crystal & symmetry & case & functional & remark & result \\
\hline
ScTaCl8 & No. 3 & -1% equibiaxial strain in (001) & LDA & doubtful: it includes the strain energy of another functional's geometry & energy relative to the unstrained cell -3.278 meV/atom \\
HfZrS2Se2 & - & freestanding sheet, +1% in-plane biaxial strain & MACE-MPA-0 (machine-learned potential) & - & energy relative to the unstrained cell 1.925 meV/atom; mean in-plane stress, positive in tension 0.749 N/m \\
Sr2SbVO6 & Pm & +2% uniaxial strain along [100] & SevenNet-l3i5 (machine-learned potential) & - & energy relative to the unstrained cell 1.955 meV/atom; uniaxial stress, positive in tension 1.932 GPa \\
GeBi4Te7 & No. 164 & +1.5% equibiaxial strain in (0001) & GFN1-xTB (tight binding) & - & energy relative to the unstrained cell 1.973 meV/atom; mean in-plane stress, positive in tension 0.720 GPa \\
Au3Ag5 & Pm & +2% uniaxial strain along [100], other dimensions held & EAM (force field) & - & energy relative to the unstrained cell 2.823 meV/atom; uniaxial stress, positive in tension 2.561 GPa \\
Ti3GeO8 & No. 8 & -1.5% equibiaxial strain in (100) & rigid-ion Morse (force field) & - & energy relative to the unstrained cell 5.124 meV/atom; mean in-plane stress, positive in tension -4.944 GPa \\
cubic double perovskite strontium chromium rhenium oxide & - & -3.6% biaxial strain in (111), no Poisson relaxation & SevenNet-0 (machine-learned potential) & - & energy relative to the unstrained cell 37.19 meV/atom; mean in-plane stress, positive in tension -14.69 GPa \\
ordered AlP0.25As0.75 & No. 38 & under +3.6% shear between [001] and [010] & GFN1-xTB (tight binding) & - & energy relative to the unstrained cell 3.588 meV/atom; shear stress 1.478 GPa \\
ordered Hf0.5Zr0.5O2 & No. 115 & uniaxial strain ∥ [110]: +3%, transverse dimensions constant & PBE & - & energy relative to the unstrained cell 13.18 meV/atom; uniaxial stress, positive in tension 12.58 GPa \\
Ga3Al3N5P & P3m1 & +0.5% uniaxial strain along [1-100] & PET-MAD-S 1.6 (machine-learned potential) & - & energy relative to the unstrained cell 0.210 meV/atom; uniaxial stress, positive in tension 1.108 GPa \\
TiTaNb4N6 & P3m1 & +4.5% shear strain between [0001] and [1-100] & PET-OMat-S (machine-learned potential) & - & energy relative to the unstrained cell 12.54 meV/atom; shear stress 8.288 GPa \\
PtNi3 & C2/m & +2% uniaxial strain along [010], other dimensions held & MEAM (force field) & - & energy relative to the unstrained cell 5.090 meV/atom; uniaxial stress, positive in tension 6.465 GPa \\